First-principles data

Compound & Symmetry & Functional & ħω_max [meV] \\
\hline
Zr3ZnN & Cmcm, orthorhombic & DFT (r2SCAN) & 65 \\
TiP-type HfAs & - & DFT (r2SCAN) & 32 \\
TbRhSn & P-62m, hexagonal & DFT (r2SCAN) & 24 \\
Pd5Al & Pnma, orthorhombic & DFT (PBEsol) & 39 \\
Mg4Ir2GeSi & P-6m2, hexagonal & DFT (r2SCAN) & 50 \\
gamma-CuTi-type ZrAg & - & DFT (r2SCAN) & 27 \\
V3GeC & Cmcm & DFT (r2SCAN) & 90 \\
cubic ZrPt3 & - & PBEsol + spin-orbit coupling & 28 \\
NiSi & Pmmn & DFT (r2SCAN) & 54 \\
LaRuRhGa2 & I-4m2, tetragonal & DFT (r2SCAN) & 33 \\
V3CP & Cmcm, orthorhombic & DFT (r2SCAN) & 93 \\
YCoSi2 & Cmcm, orthorhombic & DFT (r2SCAN) & 53 \\